Computed values

We ran r2SCAN on the 193Ir Mössbauer spectrum of Ir1 Li1 O6 Sr3 (space group #15) and found that its δIS (Ir, rel. to Ir metal) is 0.14 mm/s.